Calculated properties

Task: estimate the GW (G0W0@r2SCAN) result for Mg3SnSe4 [I-42m].
Answer: calculated largest energy gap near the Fermi level 1.990 eV and calculated energy gap between occupied and unoccupied states 1.990 eV